First-principles data

PbBiTe4 (R-3m, No. 166) was studied in r2SCANh, where its calculated band gap E_g equals 0.87 eV. Within r2SCAN, LiTaFe2Si2 (P-3m1) is found to have a calculated band gap E_g of 0.00 eV. Within HSE06, Rh5Ir3O12 (R3) is found to have a calculated band gap E_g of 2.06 eV. Within G0W0 with spin-orbit coupling, HfGe3O8 (C2/m, No. 12) is found to have a calculated band gap E_g of 4.56 eV. Within DD-r2SCANH with spin-orbit coupling, Y2W3O12 (P-1, No. 2) is found to have a calculated band gap E_g of 6.25 eV. Within HSE06, ScSbS3 (Pnma) is found to have a calculated band gap E_g of 2.17 eV. Within r2SCAN, HfSi2O3N2 (Cm, No. 8) is found to have a calculated band gap E_g of 4.42 eV. BeH2 (I-42d) was studied in HSE06, where its calculated band gap E_g equals 5.86 eV.